Task: estimate the r2SCAN+rVV10 result for Mg-doped monoclinic ZrO2 (P21/c) with Mg on 3.12% of cation sites and charge-compensating vacancies on 1.56% of O sites (in-plane cell vectors of the polar phase's (111) plane scaled by 0% biaxial strain, own orientation of lowest energy, one special quasi-random Zr31MgO63 cell) (remark: the monoclinic phase is strongly distorted).
Answer: density 5.659 g/cm³ and effective polar phonon frequency 275 cm-1

Q: What does rev-vdW-DF2 give for the reaction Rh(acac)(cod)(g) → Rh(s) + 29/4 C(s) + CO2(g) + 19/4 CH4(g) (acac: acetylacetonate, cod: 1,5-cyclooctadiene) (remark: this method missed its lab check, putting depositions too far uphill)?
A: The electronic reaction energy is -4.42 eV, the reaction free energy with each gas at 1 bar (200 °C) is -7.87 eV, the reaction free energy with each gas at 1 bar (300 °C) is -8.51 eV and the reaction free energy with each gas at 1 bar (400 °C) is -9.13 eV.

Task: estimate the r²SCAN result for the 18 In atoms in amorphous indium gallium zinc oxide with an atomic ratio of In:Ga:Zn = 1:2:1 (pristine, quenched model 1) (remark: such values missed their lab check, which had only other elements; a learned potential made the glass).
Answer: mean size of the quadrupole coupling C_Q of ¹¹⁵In (over all) 195 MHz, mean size of the quadrupole coupling C_Q of ¹¹⁵In (over the 10 bonded to 5 O) 216 MHz and mean size of the quadrupole coupling C_Q of ¹¹⁵In (over the 8 bonded to 6 O) 168 MHz

Task: estimate the optB88-vdW//r2SCAN+rVV10 result for the reaction [C4H9S]* + HfI4 → I* + [C4H9S]HfI3 at a full inhibitor layer of butanethiol (bound by BuSH + OH* → C4H9S* + H2O; 3.3 per nm²), less one molecule per cell, on amorphous HfO2 with 6.7 OH/nm² (1.19 nm² periodic slab model) (remark: not checked against measurements; one patch of a glass that a learned potential made).
Answer: reaction energy (from the separated reactants to the separated products) 0.31 eV

Task: estimate the ωB97M-V//r2SCAN+rVV10 result for the reaction BuCCH → C6H9* + H* (by C-H scission, opening one of the surface's Si-O bonds; BuCCH = 1-hexyne) on methylated amorphous SiO2 with 2.8 Si-CH3/nm² and 1.4 OH/nm² (model of SiOCH) (1.45 nm² periodic slab model) (remark: r2SCAN+rVV10 missed its lab check on barriers; one patch of a glass that a learned potential made; the slab may have a lower form).
Answer: activation barrier (from the adsorbed state) 2.73 eV and transition-state energy (relative to the separated reactants) 1.90 eV

Task: estimate the r2SCAN + a Boltzmann size-effect model result for C14 ScOs2 (single-crystalline, (10-11) top surface, I ∥ [-12-10], specularity parameter p = 0 at all surfaces) (remark: not checked against measurements; its bulk resistivity comes from a calculation that missed its lab check; the mean free path is too short for Boltzmann transport to be reliable).
Answer: thin-film resistivity at 295 K (5 nm thick) 122 μΩ cm, thin-film resistivity at 295 K (10 nm thick) 112 μΩ cm and thin-film resistivity at 295 K (20 nm thick) 108 μΩ cm

Task: estimate the r2SCAN on HSE06 geometries result for Si on In's site next to interstitial O in bixbyite In2O3 [Ia-3] (charge +2, spin 1/2, on the In site with 6 O at a mean 2.19 Å, about C1 symmetry, nucleus: In with 6 O at 2.07 to 2.49 Å, 3.09 Å from the atom with the most spin) (remark: the isotropic part lacks core polarization).
Answer: isotropic ¹¹⁵In hyperfine coupling a -26.2 MHz and axial ¹¹⁵In hyperfine coupling b (A∥ = a + 2b) 2.52 MHz

Task: estimate the vdW-DF2 result for AlCl3 adsorbed on bare Cu(111) (coverage 1.14 per nm², intact).
Answer: shortest bond from adsorbate Al to surface Cu 2.73 Å

Q: What does harmonic transition-state theory on r2SCAN+rVV10//rev-vdW-DF2 give for the elementary step CH3C(O)CHCCH2* → CH3CO* + CH2CCH* on Si-terminated IrSi(011) (b < a < c setting) (remark: the same calculation in rev-vdW-DF2 missed its lab check on barriers)?
A: The log10 of the forward rate constant in s⁻¹ (200 °C) is 5.6, the log10 of the forward rate constant in s⁻¹ (300 °C) is 6.7, the log10 of the forward rate constant in s⁻¹ (400 °C) is 7.5, the log10 of the backward rate constant in s⁻¹ (300 °C, per site at unit coverages) is 5.8 and the log10 of the reaction probability per collision from the gas (300 °C) is 0.0.

Task: estimate the transition-state theory on rev-vdW-DF2//r2SCAN+rVV10 result for the reaction [C6H5N]H* + ZnEt2 → [C6H5N]ZnEt* + C2H6 (ZnEt2 = diethylzinc) at a full inhibitor layer of aniline (bound by aniline → C6H6N* + ½ H2; 2.6 per nm²) on Mo (110), bare (1.54 nm² supercell, gas pressure 10 Pa) (remark: not checked against measurements; with estimated vibrations).
Answer: log10 of the reaction probability per collision (250 °C) -12.9

Task: estimate the non-spin-polarized r2SCAN+rVV10//rev-vdW-DF2 result for the reaction RuH(PF3)2* → Ru(PF3)2* + H* on CsCl-type RuSi(110) (remark: the same calculation in rev-vdW-DF2 missed its lab check; these minima needn't be the lowest).
Answer: forward barrier from the local minimum just before the transition state 0.664 eV and reverse barrier from the local minimum just after the transition state 0.019 eV

Q: What does LAK on r2SCAN geometries give for an O atom (bonded to 1 In and 3 Zn; 2.95 Å from the defect) at an O vacancy holding one H (charge +1; as H on metal; the missing O was bonded to 2 Ga and 1 Zn; nearest metals Ga at 1.8 Å, Zn at 2.0 Å, Ga at 2.8 Å, Zn at 3.2 Å and In at 3.3 Å) in amorphous form of InGaZnO4 (remark: such values missed their lab check; a learned potential made the glass; the sign means little, as η is near 1)?
A: The quadrupole coupling C_Q of ¹⁷O is 1.97 MHz.

Q: What does DFT-LDA give for wurtzite AlN with Ca on 8.33% of the cation sites and Hf on 8.33% of the cation sites ((0001) film at -3% biaxial strain, one quasi-random Al40Ca4Hf4N48 cell) (remark: the same calculation in r2SCAN+rVV10 missed its lab check)?
A: The optical permittivity perpendicular to c is 4.94 and the optical permittivity along c is 5.22.

Task: estimate the RPBE at r2SCAN's lattice result for Al-site C neighboring a vacant Al site in sapphire (Al2O3) (defect charge -3, C3 point symmetry).
Answer: mean distance from C to 3 O neighbours (for the defect's C) 1.391 Å

Q: What does LAK + Landauer transport give for the Mo2N (fcc metal with ordered N in half of its octahedral holes)(001) / fcc Cu(111) junction (layers listed bottom to top, 3:10 commensurate supercell, up to 1.5% strain, close-packed directions misaligned by 14° between successive crystals) (remark: the same calculation in r2SCAN missed its lab check on sharp joins of pure metals; an idealized interface; may not be converged)?
A: The specific resistance is 2.62 fΩ m², the mean electron reflection probability (incident from the lower Mo2N) is 66.6 %, the mean electron reflection probability (incident from the upper Cu) is 75.7 % and the Landauer conductance per area is 0.2722 ×10¹⁵ S/m².

Q: What does RPBE on rescaled r2SCAN geometries give for a freestanding 0.45 nm thick membrane with (112) surface orientation, made of NbAs [I4_1md, No. 109] (4 atomic layers thick, inequivalent surfaces, Nb termination on top, current in the [11-1] direction at 300 K) (remark: not checked against measurements; gapped, so only thermal carriers conduct and the value is very unsure)?
A: The ballistic conductance per width is 0.135 G₀/nm, the ballistic conductance per cross-sectional area is 0.0230 ×10¹⁵ S/m², the ratio to the bulk's ballistic conductance per area is 0.721 and the ratio to the bulk's conductivity (at the same constant relaxation time) is 0.428.

Task: estimate the r2SCAN+rVV10 result for the band of the C-H stretch of CH2 bonded to C and N (the highest in wavenumber of 3 such; one mode per cell) at the reacting site after the step N-H* + Hf(NEtMe)4 → N-Hf(NEtMe)3* + HNEtMe on AlN(10-10) passivated with one NH2 group on every outermost Al and one H atom on every outermost N (slab model with a cell area of 0.9 nm²) (remark: not checked against measurements; noisy force constants; the product may have lower forms).
Answer: infrared intensity (per cell, field normal to the surface) 15 km/mol

Q: What does GGA-PBEsol give for S substituting for Ir at the metastable form of the coincidence interface of IrAl(110) with O-terminated α-quartz SiO2(0001) (1.27 nm² of interface per solute atom, surface cell ratio 10:6, relative rotation 0°, residual SiO2 strain 1.4% / -0.6%) (remark: the same calculation in r2SCAN missed its lab check; an idealized interface, with no sites tried inside the SiO2; the partner has distorted; the clean interface may be only metastable; the fracture surfaces are metastable; a lower, rearranged form isn't counted; the conductor would break within itself first; the bare oxygen-rich face may have a lower form)?
A: The Rice-Wang change in the work of separation per solute atom (negative if embrittling) (solute on the IrAl fracture surface) is -1.27 eV.

Q: What does rev-vdW-DF2 on r2SCAN+rVV10 geometries give for the reaction Si-O + HCl → Si-Cl + H-O of one molecule with one Si-O bond in carbon-bridged OSG (SiCOH) with bridging CH2:O = 1:3 (model Si32C16O48H32) (averaged over 3 representative bonds) (remark: barely checked against measurements; the glass is a bond-switching model; probably about 0.2 eV too low, to judge by coupled cluster on molecules; at some sites the attacked bond doesn't fully break; a higher saddle may lie on the way; at some sites a higher saddle may lie on the way)?
A: The transition-state energy (relative to the free gas and the empty glass) is 1.54 eV and the activation barrier (from the molecule's lowest state beside the bond) is 1.81 eV.

Q: What does r2SCAN+rVV10 give for Al-site Ru in zinc blende AlSb?
A: The distance from the Ru atom to its nearest neighbour, Sb (charge +1) is 2.57 Å, the displacement of the Ru atom from the lattice site (charge +1) is 0.08 Å, the distance from the Ru atom to its nearest neighbour, Sb (charge 0) is 2.58 Å and the displacement of the Ru atom from the lattice site (charge 0) is 0.06 Å.

Q: What does RPBE//rev-vdW-DF2 give for the SiH4 + F → SiH3 + HF reaction with all species adsorbed on W(110) (remark: probably too high; only an estimate, as no saddle converged)?
A: The activation barrier from the separately adsorbed reactants is 1.11 eV.

Task: estimate the r2SCAN+rVV10 result for one copper atom on an unsupported 1T-TiS2 monolayer with two sulfur vacancies, one on each side, at the closest possible distance (at its most stable site) (remark: the spin state depends on the k-mesh).
Answer: Hirshfeld moment of Cu 0.01 μB and net spin moment 5 μB

Q: What does scalar-relativistic r2SCAN give for a single gas-phase pair of neutral Ru and La atoms (CM-frame energies, classical scattering off the repulsive wall of the lowest electronic state found) (remark: not checked against measurements)?
A: The momentum-transfer cross section (at 100 eV) is 4.93 Å², the momentum-transfer cross section (at 300 eV) is 3.39 Å², the momentum-transfer cross section (at 1000 eV) is 1.97 Å² and the momentum-transfer cross section (at 3000 eV) is 1.08 Å².

Task: estimate the rev-vdW-DF2 result for SiH2Cl(ads) → SiH2(ads) + Cl(ads) on NiSi(111) with mixed Ni/Si termination (remark: not checked against measurements).
Answer: reaction energy (each species adsorbed separately) -0.50 eV